DFT results

[GGA-PBEsol] Co4AlSi3 [Im-3m]: energy of mixing from CoSi and CoAl in the Pm-3m structure = -40.87 meV/atom, Poisson's ratio (Hill average) = 0.321, longitudinal speed of sound in a polycrystal = 7.199 km/s, transverse speed of sound in a polycrystal = 3.697 km/s, elastic Debye temperature = 561.8 K